DFT results

| Formula | Symmetry | Functional | Result |
|---|---|---|---|
| Bi₁₂Ir₄Sr | Im3̄ | r2SCAN+rVV10 | unscreened free-carrier plasma energy ħω_p 2.42 eV; lowest plasmon energy 14.65 eV; percentage of solar radiation absorbed by an opaque slab 43 %; daylight transmission at 10 nm thickness 15 %; average imaginary part of the interband relative permittivity (800–2500 nm) 27 |
| SnPd₂BaSb | P4/nmm | r²SCAN | unscreened free-carrier plasma energy ħω_p 4.19 eV; minimum principal-axis bare plasma energy ħω_p,min 2.32 eV; lowest plasmon energy 11.44 eV; plasmonic quality factor −ε1/ε2 at 633 nm 0.53; percentage of solar radiation absorbed by an opaque slab 42 %; daylight transmission at 10 nm thickness 44 % |
| Ga₂RuNiSr | I4̄m2 | r²SCAN | unscreened free-carrier plasma energy ħω_p 2.36 eV; minimum principal-axis bare plasma energy ħω_p,min 1.38 eV; lowest plasmon energy 13.10 eV; plasmonic quality factor −ε1/ε2 at 633 nm 0.29; percentage of solar radiation absorbed by an opaque slab 44 %; daylight transmission at 10 nm thickness 31 % |
| CoSrB | P4/nmm | r2SCAN+rVV10 | unscreened free-carrier plasma energy ħω_p 2.11 eV; minimum principal-axis bare plasma energy ħω_p,min 1.58 eV; lowest plasmon energy 10.61 eV; plasmonic quality factor −ε1/ε2 at 633 nm 0.00; percentage of solar radiation absorbed by an opaque slab 54 %; daylight transmission at 10 nm thickness 50 % |
| Au₂Ag₃Pd₄ | C2/m | r²SCAN | unscreened free-carrier plasma energy ħω_p 5.21 eV; minimum principal-axis bare plasma energy ħω_p,min 4.88 eV; plasmonic quality factor −ε1/ε2 at 633 nm 0.39; percentage of solar radiation absorbed by an opaque slab 36 %; daylight transmission at 10 nm thickness 28 %; width of the photon-energy range with hyperbolic dispersion 0.00 eV |
| ZnRh₄Nb₅ | P4/mmm | r²SCAN | unscreened free-carrier plasma energy ħω_p 5.88 eV; minimum principal-axis bare plasma energy ħω_p,min 4.34 eV; lowest plasmon energy 12.67 eV; percentage of solar radiation absorbed by an opaque slab 35 %; daylight transmission at 10 nm thickness 14 %; width of the photon-energy range with hyperbolic dispersion 0.00 eV |
| PtCuAu2 | P4mm | r²SCAN | unscreened free-carrier plasma energy ħω_p 6.88 eV; minimum principal-axis bare plasma energy ħω_p,min 6.73 eV; plasmonic quality factor −ε1/ε2 at 633 nm 0.68; percentage of solar radiation absorbed by an opaque slab 30 %; daylight transmission at 10 nm thickness 28 %; width of the photon-energy range with hyperbolic dispersion 0.00 eV |
| Mo₃CsTe₃ | P6₃/m | r2SCAN+rVV10 | unscreened free-carrier plasma energy ħω_p 1.50 eV; minimum principal-axis bare plasma energy ħω_p,min 0.17 eV; lowest plasmon energy 0.67 eV; interband threshold energy Eib 1.41 eV; above-plasmon transparency window width 0.75 eV; percentage of solar radiation absorbed by an opaque slab 64 % |
| Sc5Sb4Te | Immm | r2SCAN+rVV10 | unscreened free-carrier plasma energy ħω_p 3.09 eV; minimum principal-axis bare plasma energy ħω_p,min 2.90 eV; lowest plasmon energy 15.94 eV; percentage of solar radiation absorbed by an opaque slab 58 %; daylight transmission at 10 nm thickness 30 %; width of the photon-energy range with hyperbolic dispersion 0.00 eV |
| CaAg | Pnma | r²SCAN | unscreened free-carrier plasma energy ħω_p 4.50 eV; minimum principal-axis bare plasma energy ħω_p,min 3.81 eV; lowest plasmon energy 9.71 eV; plasmonic quality factor −ε1/ε2 at 633 nm 0.95; percentage of solar radiation absorbed by an opaque slab 27 %; daylight transmission at 10 nm thickness 43 % |
| Pt₈W | I4/mmm | r²SCAN | unscreened free-carrier plasma energy ħω_p 5.32 eV; minimum principal-axis bare plasma energy ħω_p,min 5.21 eV; plasmonic quality factor −ε1/ε2 at 633 nm 0.31; percentage of solar radiation absorbed by an opaque slab 29 %; daylight transmission at 10 nm thickness 10 %; width of the photon-energy range with hyperbolic dispersion 0.00 eV |
| Ni₂Nb₂GeSi | Pmc2₁ | r²SCAN | unscreened free-carrier plasma energy ħω_p 2.53 eV; minimum principal-axis bare plasma energy ħω_p,min 2.05 eV; lowest plasmon energy 20.55 eV; percentage of solar radiation absorbed by an opaque slab 47 %; daylight transmission at 10 nm thickness 21 %; width of the photon-energy range with hyperbolic dispersion 0.00 eV |
| BiInPd | Cmcm | r2SCAN+rVV10 | unscreened free-carrier plasma energy ħω_p 5.18 eV; minimum principal-axis bare plasma energy ħω_p,min 4.23 eV; lowest plasmon energy 12.79 eV; plasmonic quality factor −ε1/ε2 at 633 nm 0.42; percentage of solar radiation absorbed by an opaque slab 35 %; daylight transmission at 10 nm thickness 20 % |
| W₂VSi₆ | C222 | r²SCAN | unscreened free-carrier plasma energy ħω_p 2.80 eV; minimum principal-axis bare plasma energy ħω_p,min 1.92 eV; lowest plasmon energy 0.91 eV; above-plasmon transparency window width 0.00 eV; percentage of solar radiation absorbed by an opaque slab 51 %; daylight transmission at 10 nm thickness 17 % |
| MgRuPtAl | F-43m | r²SCAN | unscreened free-carrier plasma energy ħω_p 6.19 eV; lowest plasmon energy 8.47 eV; plasmonic quality factor −ε1/ε2 at 633 nm 0.10; percentage of solar radiation absorbed by an opaque slab 41 %; daylight transmission at 10 nm thickness 31 %; average imaginary part of the interband relative permittivity (800–2500 nm) 14 |
| HfCuGa | P63mc | r²SCAN | unscreened free-carrier plasma energy ħω_p 2.69 eV; minimum principal-axis bare plasma energy ħω_p,min 1.98 eV; lowest plasmon energy 14.32 eV; plasmonic quality factor −ε1/ε2 at 633 nm 0.03; percentage of solar radiation absorbed by an opaque slab 48 %; daylight transmission at 10 nm thickness 28 % |